tetragonal YAu<sub>2</sub>SnAl in P4/nmm by r²SCAN -> density 9.816 g/cc, mean NN distance 2.756 Å, unit-cell parameter a 4.348 Å, cell parameter along the c axis 11.25 Å, average nearest-neighbor distance at the 5-coordinate Sn site 2.714 Å
Al3Ga in Pm-3m by LDA (remark: doubtful) -> DOS near E<sub>F</sub> (about ±0.2 eV) 0.385 states/eV per atom
triclinic LiSn<sub>2</sub>Cl<sub>5</sub> in P1, (001) biaxial strain, ε = +2% by r²SCAN-L -> calculated E<sub>g</sub> (direct) 2.758 eV
orthorhombic HgPb<sub>3</sub>Se<sub>2</sub>Te<sub>2</sub> in Cmmm by PBEsol -> volume per atom 29.7 Å³ per atom
Ti3AlC2 in P63/mmc, -1% biaxial strain in the (11-20) plane by TM -> DOS near E<sub>F</sub> (about ±0.4 eV) 0.310 states/eV per atom, strain energy E<sub>s</sub> 3.386 meV per atom, ⟨σ<sub>∥</sub>⟩ (tension positive) -4.010 GPa
tetragonal Au<sub>4</sub>Ni in I4/mmm by PBEsol+DMFT -> maximum long-time d-shell magnetic moment in the paramagnetic phase 0.370 μB, max. d-shell μ<sub>inst</sub> 1.008 μB, quasi-particle mass in units of the bare band mass 1.828
tetragonal SrCu<sub>2</sub>O<sub>2</sub> in I4<sub>1</sub>/amd, (100) in-plane biaxial strain of +3%, no out-of-plane cell relaxation by PBEsol (remark: doubtful) -> ⟨σ<sub>∥</sub>⟩ (tension positive) 5.902 GPa
InB3N2P2 in Pmm2, +1.5% biaxial strain in the (010) plane by HSEsol -> threshold energy for strong absorption (10 per micrometer) 1.034 eV, spectral reflectance at 589 nm 32.58 %, refractive index at 589 nm 3.105, extinction coefficient k at 589 nm 1.253, refractive index at 193 nm 2.172, extinction coefficient k at 193 nm 0.690
monoclinic ZnCdHg<sub>4</sub>S<sub>2</sub>Se<sub>4</sub> in Cm by PBEsol -> volume per atom 26.4 Å³ per atom
tetragonal WIr<sub>8</sub> in I4/mmm by PET-OMat-S (machine-learned potential) -> Hill shear modulus 203.2 GPa, Young's modulus (Voigt–Reuss–Hill average) 504.5 GPa, C<sub>11</sub> 618.3 GPa, C<sub>12</sub> 130.4 GPa, C<sub>13</sub> 226.4 GPa, C<sub>33</sub> 527.1 GPa
tetragonal AuCu<sub>2</sub>AsSe<sub>4</sub> in P-42m by PBEsol -> spectral reflectance at 589 nm 48.63 %, refractive index at 589 nm 2.972, extinction coefficient k at 589 nm 2.714, refractive index at 193 nm 1.629, extinction coefficient k at 193 nm 2.069
triclinic C<sub>16</sub>H<sub>8</sub>F<sub>6</sub>O<sub>6</sub>S<sub>2</sub> in P-1, P = 1.5 GPa by r²SCAN+D3(BJ) -> calculated band-gap energy 1.87 eV
rhombohedral Ba<sub>2</sub>IrAl in R3m by MACE-MPA-0 (machine-learned potential) -> wavenumber of the lowest-lying optical phonon at the Brillouin zone centre (negative if imaginary) 50.29 1/cm
AlBN2 in R3m by TASK (remark: doubtful) -> hole effective mass (harmonic mean over directions) 0.620 m_0
trigonal MnNi<sub>3</sub>Al<sub>2</sub> in P-3m1 by SevenNet-l3i5 (machine-learned potential) -> Hill shear modulus 37.77 GPa, Young's modulus (Voigt–Reuss–Hill average) 105.3 GPa, C<sub>11</sub> 254.8 GPa, C<sub>12</sub> 138.5 GPa, C<sub>13</sub> 107.9 GPa, C<sub>33</sub> 271.1 GPa
trigonal PbSn<sub>2</sub>Se<sub>3</sub> in P-3m1 by r²SCAN -> unit-cell parameter a 4.294 Å, cell parameter along the c axis 10.53 Å, density 6.732 g/cc, mean NN distance 3.026 Å